Computed values

- BiHRb$_{4}$ in Cmcm, No. 63: r²SCAN+rVV10 energy of formation -0.40 eV per atom
- RhYZr in Pnma, No. 62: r2SCAN energy of formation -0.67 eV per atom
- H$_{4}$IrLi$_{3}$ in Cmcm, No. 63: r2SCAN energy of formation -0.48 eV per atom
- K4LiReO6 in C2/m: r2SCAN energy of formation -1.86 eV per atom
- Cl$_{6}$LiPbPu in P-31c, No. 163: r²SCAN+U energy of formation -1.98 eV per atom
- BrCl$_{2}$InMn in P2$_{1}$/m, No. 11: r²SCAN+U+rVV10 energy of formation -1.21 eV per atom
- BiFO in P2$_{1}$/c, No. 14: r2SCAN energy of formation -1.92 eV per atom
- Hf2WAu in P4/mmm: r2SCAN energy of formation -0.28 eV per atom
- Mg$_{2}$ScSr in P4/mmm, No. 123: r2SCAN energy of formation 0.00 eV per atom
- Na3Cr2TiTe6 in C2/m: r²SCAN+rVV10 energy of formation -0.81 eV per atom
- corundum-type Co$_{2}$O$_{3}$: r²SCAN+U energy of formation -1.18 eV per atom
- Cs2La10Co2I17 in C2/m: r²SCAN+rVV10 energy of formation -1.48 eV per atom